DFT results

CuZr$_2$As$_3$ (P$\bar{4}$m2, tetragonal) was studied in PET-OMat-S (machine-learned potential) (remark: without LO-TO splitting), where its highest Γ-point phonon frequency equals 227 cm^-1.
AgAlSiSe$_4$ (I$\bar{4}$, tetragonal) (-1% uniaxial strain along [001]) was studied in r2SCAN meta-GGA (remark: without LO-TO splitting), where its highest Γ-point phonon frequency equals 414 cm^-1.
Within HSE06 hybrid DFT, ordered In$_{0.5}$Al$_{0.5}$P$_{0.25}$As$_{0.75}$ (P3m1, trigonal) (remark: without LO-TO splitting) is found to have a highest Γ-point phonon frequency of 430 cm^-1.
Ca$_4$BiTe$_2$Br (I4/mmm, tetragonal) was studied in r²SCAN+D4 (remark: without LO-TO splitting), where its highest Γ-point phonon frequency equals 183 cm^-1.
Within SevenNet-0 (machine-learned potential), YbCo2 (Fd-3m) (+3% biaxial strain in the (001) plane) (remark: without LO-TO splitting) is found to have a highest Γ-point phonon frequency of 213 cm^-1.
Ni$_2$AgCuIn$_2$ (P3m1, trigonal) (-2% biaxial strain in the (11-20) plane) was studied in SevenNet-l3i5 (machine-learned potential) (remark: without LO-TO splitting), where its highest Γ-point phonon frequency equals 204 cm^-1.
Within DFT-LDA, Mg$_2$HgSn (Fm$\bar{3}$m, cubic) (remark: without LO-TO splitting) is found to have a highest Γ-point phonon frequency of 173 cm^-1.
Within DFT (PBEsol), MgZn3Se4 (P-4m2) (on the lattice of MgZn3S4) (remark: without LO-TO splitting) is found to have a highest Γ-point phonon frequency of 396 cm^-1.
Within r2SCAN meta-GGA, MgTa$_2$O$_6$ (Imm2, orthorhombic) (remark: without LO-TO splitting) is found to have a highest Γ-point phonon frequency of 939 cm^-1.
ordered MgHfAs$_{0.5}$P$_{1.5}$ (Pm, monoclinic) (at 3 GPa) was studied in MACE-MPA-0 (machine-learned potential) (remark: without LO-TO splitting), where its highest Γ-point phonon frequency equals 318 cm^-1.
Within WC, RbTcF$_6$ (Fm$\bar{3}$m, cubic) (+1% biaxial strain in the (110) plane) (remark: without LO-TO splitting) is found to have a highest Γ-point phonon frequency of 656 cm^-1.
Mg2Ru3In (Cmmm) was studied in DFT (PBEsol) (remark: without LO-TO splitting), where its highest Γ-point phonon frequency equals 332 cm^-1.